First-principles data

At the r²SCAN+rVV10 level, a neutral Pb vacancy (next to 2 S and 4 Se) in Pb5S2Se3 (space group Immm) (30-atom cell) shows a computed widest gap near the Fermi level of 0.826 eV and a computed gap between filled and empty levels of 0.000 eV. At the r²SCAN-L level, a neutral niobium-on-vanadium antisite defect (Nb_V) in rhombohedral VWNb₃C₅ (space group R3m) (40-atom cell, chemical potentials of the pure elements) (remark: doubtful: it includes the strain energy of another functional's geometry) shows a formation energy of -0.40 eV.